When the reaction O-Hf(OiPr)3* → O-HfH(OiPr)2* + Me2C=O (β-hydride elimination; following O-H* + Hf(OiPr)4 → O-Hf(OiPr)3* + iPrOH; the grafted Hf is bonded to one O and one OH of the surface) on OH-terminated α-cristobalite SiO₂(101) with 4.9 OH nm⁻² as single silanols (1.63 nm² supercell) is calculated with r2SCAN+rVV10, the length of the new Hf-H bond in the product is 1.88 Å.